We ran PBEsol on the (0001) face of Au₃AgSn₃ (space group No. 148) (11.5 Å thick layer) and found that its surface formation energy is 0.43 J/m².

We ran PBEsol on the (112̄0) face of LiCrSe₂ (space group No. 166) (7.3 Å thick layer) and found that its surface formation energy is 0.84 J/m².

When the (100) face of ordered Cd₀.₅Hg₀.₅S (space group No. 33) (10.8 Å thick layer) is calculated with r2SCAN, the surface formation energy is 0.31 J/m².

We ran PET-OMat-S (machine-learned potential) on the (110) face of Sc₂IrCo (space group No. 225) (6.7 Å thick layer) and found that its surface formation energy is 1.69 J/m².

When the (112̄0) face of CdSnO₃ (space group No. 161) (8.3 Å thick layer) is calculated with PBEsol+D3 (remark: doubtful: it includes the strain energy of another functional's geometry), the surface formation energy is 1.55 J/m².

When the (101) face of Hf₃Si₂ (space group No. 127) (8.0 Å thick layer) is calculated with rev-vdW-DF2 (remark: doubtful: it includes the strain energy of another functional's geometry), the surface formation energy is 2.64 J/m².

When the (11-20) surface of UBi2O6 (space group P-3m1) (3.9 Å film) is calculated with HSE06, the surface formation energy is 0.24 J/m².

We ran PBEsol on the (100) face of Fe₃Ir (space group No. 59) (6.0 Å thick layer) (remark: doubtful) and found that its surface formation energy is 2.94 J/m².

We ran PBEsol on the (112̄0) face of Hf₂ZrNbN₄ (space group No. 166) (7.9 Å thick layer) and found that its surface formation energy is 2.88 J/m².

When the (100) surface of Nb2Te3 (space group C2/m) (6.2 Å film) is calculated with optB88-vdW (remark: doubtful: it includes the strain energy of another functional's geometry), the surface formation energy is 0.14 J/m².

When the (100) face of HfZr₅N₅ (space group No. 12) (14.5 Å thick layer) is calculated with r2SCAN, the surface formation energy is 2.89 J/m².

We ran BEEF-vdW on the (110) face of orthorhombic NiGe (7.2 Å thick layer) (remark: doubtful: it includes the strain energy of another functional's geometry) and found that its surface formation energy is 1.55 J/m².

When the (112̄0) face of Cs₅AuAs₂ (space group No. 166) (6.1 Å thick layer) is calculated with PET-OMat-S (machine-learned potential), the surface formation energy is 0.09 J/m².

When the (100) face of Au₂Zn₂In (space group No. 139) (9.2 Å thick layer) is calculated with BEEF-vdW (remark: doubtful: it includes the strain energy of another functional's geometry), the surface formation energy is 0.71 J/m².

We ran WC on the (110) face of SrScCuTe₃ (space group No. 63) (12.1 Å thick layer) (remark: doubtful: it includes the strain energy of another functional's geometry) and found that its surface formation energy is 0.62 J/m².

When the (101) face of Mg₂Y₃ (space group No. 123) (10.9 Å thick layer) is calculated with r2SCAN, the surface formation energy is 1.05 J/m².